Si(100)-(2×1) slab with one OH at the same end of every dimer in a row and one H at the opposite end, N atom (bonded to 2 C and Al; accepting an H bond from O) of intact adsorbed Al(NMe2)3, areal coverage of 0.85 per square nanometer by r²SCAN+rVV10 (remark: the surface is metastable, as it has a lower form; at best metastable, as a reacted form is lower) -> length of the shortest nitrogen–carbon bond 1.46 Å, largest bond length d(N–C) 1.47 Å, interatomic distance between bonded N and Al atoms 1.86 Å, H···A contact length of the accepted hydrogen bond (D = O) 1.56 Å, vertical distance above the highest heavy atom of the adsorbate-free surface 1.5 Å
clean α-quartz SiO<sub>2</sub>(0001), reconstructed with Si–O–Si bridges, N atom (in C3H8N; bonded to 2 C, and to 2 Si of the surface) of the adsorbed product of the step Hf(NEtMe)4 → Hf(NEtMe)3* + NEtMe*, areal coverage of 0.70 per square nanometer by r²SCAN+rVV10 (remark: the product may have lower forms) -> length of the shortest nitrogen–carbon bond 1.50 Å, largest bond length d(N–C) 1.56 Å, shortest N–Si_surf bond distance 1.84 Å, d<sub>max</sub>(N–Si) to the surface 1.88 Å, vertical distance above the highest heavy atom of the adsorbate-free surface 0.7 Å
bare β-Si<sub>3</sub>N<sub>4</sub> (0001) surface, N atom (bonded to 2 C and Hf) of intact adsorbed HfCp(NMe2)3, areal coverage of 0.67 per square nanometer by r²SCAN+rVV10 (remark: the surface is metastable, as it has a lower form; partly dissociated, with a bond stretched by over 18%; at best metastable, as a reacted form is lower) -> length of the shortest nitrogen–carbon bond 1.45 Å, largest bond length d(N–C) 1.46 Å, interatomic distance between bonded N and Hf atoms 2.15 Å, vertical distance above the highest heavy atom of the adsorbate-free surface 3.3 Å
bare InAs(110), N atom (in C2H6N; bonded to 2 C, and to In of the surface) of the adsorbed product of the step Hf(NMe2)4 → Hf(NMe2)3* + NMe2*, coverage 0.64 per nm² by r²SCAN+rVV10 (remark: the product may have lower forms) -> length of the shortest nitrogen–carbon bond 1.44 Å, largest bond length d(N–C) 1.45 Å, interatomic distance of the N-In bond (adsorbate to substrate) 2.10 Å, vertical distance above the highest heavy atom of the adsorbate-free surface 1.7 Å
bare (010) surface of NiSi (space group Pnma, b < a and b < c), N atom (bonded to 2 C and Ta, and to Ni of the surface) of intact adsorbed Ta(NMe2)5, areal coverage of 0.44 per square nanometer by r²SCAN+rVV10 (remark: the thin slab distorts; the surface is metastable, as it has a lower form; at best metastable, as a reacted form is lower) -> length of the shortest nitrogen–carbon bond 1.46 Å, largest bond length d(N–C) 1.48 Å, interatomic distance between bonded N and Ta atoms 2.21 Å, interatomic distance of the N-Ni bond (adsorbate to substrate) 2.14 Å, vertical distance above the highest heavy atom of the adsorbate-free surface 2.4 Å